First-principles data

compound & symmetry & method & result \\
\hline
YNbRh2Bi2 & Pmn21 & r2SCAN & DOS effective mass md* of the conduction band 1.6 mₑ; NC (300 K) 5.1e+19 cm⁻³; E_CB2 − E_CB1 0.00 eV; hole mass 0.65 mₑ; hole DOS mass mdh 1.1 mₑ; 300 K effective density of valence-band states NV 2.8e+19 cm⁻³ \\
YSmGeBr2 & P3m1 & r²SCAN+rVV10 & DOS effective mass md* of the conduction band 1.1 mₑ; NC (300 K) 2.7e+19 cm⁻³; E_CB2 − E_CB1 2.41 eV; hole mass 1.1 mₑ; hole DOS mass mdh 2.4 mₑ; 300 K effective density of valence-band states NV 9.6e+19 cm⁻³ \\
Pb3Ag2Br8 & C2/m & r²SCAN+rVV10 & DOS effective mass md* of the conduction band 0.82 mₑ; NC (300 K) 1.9e+19 cm⁻³; E_CB2 − E_CB1 0.66 eV; hole mass 1.7 mₑ; hole DOS mass mdh 2.5 mₑ; 300 K effective density of valence-band states NV 9.8e+19 cm⁻³ \\
BiNaF6 & R-3 & r2SCAN & DOS effective mass md* of the conduction band 1.3 mₑ; NC (300 K) 3.8e+19 cm⁻³; hole mass 34 mₑ; E(VB) − E(VB−1) 0.00 eV \\
PtBaSeO6 & P312 & r2SCAN & DOS effective mass md* of the conduction band 2.0 mₑ; NC (300 K) 7.2e+19 cm⁻³; E_CB2 − E_CB1 0.70 eV; hole mass 10 mₑ; hole DOS mass mdh 16 mₑ; 300 K effective density of valence-band states NV 1.7e+21 cm⁻³ \\
Cd3ZnO4 & Pmn21 & r2SCAN & DOS effective mass md* of the conduction band 0.082 mₑ; NC (300 K) 5.8e+17 cm⁻³; E_CB2 − E_CB1 4.04 eV; hole mass 1.8 mₑ; hole DOS mass mdh 2.5 mₑ; 300 K effective density of valence-band states NV 9.9e+19 cm⁻³ \\
LiKSe & P4/nmm & r2SCAN & DOS effective mass md* of the conduction band 0.30 mₑ; NC (300 K) 4.2e+18 cm⁻³; E_CB2 − E_CB1 1.02 eV; hole mass 1.4 mₑ; hole DOS mass mdh 4.4 mₑ; 300 K effective density of valence-band states NV 2.3e+20 cm⁻³ \\
MoTlCs2F6 & Fm-3m & r²SCAN+U & DOS effective mass md* of the conduction band 1.4 mₑ; NC (300 K) 4.1e+19 cm⁻³; separation between the lowest conduction band and the next one of the same spin 0.60 eV; separation between the spin-up and spin-down conduction band minima 0.22 eV; hole mass 42 mₑ; hole DOS mass mdh 27 mₑ \\